| compound | symmetry | case | functional | E_form [eV] |
|---|---|---|---|---|
| tin tantalum sulfide (SnTaS₂) | P6₃/mmc, #194 | neutral tantalum vacancy defect, μ_Ta at the Ta-rich limit | r2SCAN meta-GGA | 4.33 |